Computed values

MgLiP(10-10) (space group #189), 22.7 Å film by HSE06@PBE → electron affinity 3.2 eV
MoPBr (space group #160), two-dimensional crystal, 1 layer by DFT-PBE → computed band gap 0.3 eV
Ti2PtAu(110) (space group #123), 8.0 Å film by WC → electron work function 3.8 eV
IrPtSi2(100) (space group #31), 7.1 Å film by WC → mean density of states in a window of roughly ±0.4 eV centred on E_F 0.443 states/eV per atom
SnSi2Ge3 (space group #119) by DFT-HSE06 → computed minimum direct band gap 0.873 eV
ordered Ge0.75Si0.25O2 (space group #10), point defect Si_Ge (q = 0) (site 1 of 2), 48-atom cell by DFT-PBE → average outward relaxation of the first-neighbor shell around the defect -0.076 Å, largest displacement magnitude among host-lattice atoms 0.088 Å
rock salt HfN, point defect Sn_Hf, 1 in 27 by DFT-PBEsol → mean density of states in a window of roughly ±0.4 eV centred on E_F 0.281 states/eV per atom
TiSi(100) (space group #65), 5.5 Å film by DFT-PBE → average nearest-neighbor distance 2.639 Å, z_max − z_min of the slab's atomic positions 3.688 Å, minimum atomic pair distance r_min 2.630 Å
Cu2SnS3(010) (space group #9), 11.3 Å film by DFT (LDA) → surface formation energy 0.6 J/m2
SrCa2F6, film with its surfaces parallel to the (110) planes, about 10 Å thick ({111} on the underlying cubic axes), with H for the outermost F by PBE0@PBE → electron affinity 0.7 eV
alpha-quartz-type BeF2(0001), 7.0 Å film by HSE06@PBE → electron affinity 2.1 eV
MgI2O6 (space group #143), two-dimensional crystal, 1 layer by revTPSS → computed minimum direct band gap 3.144 eV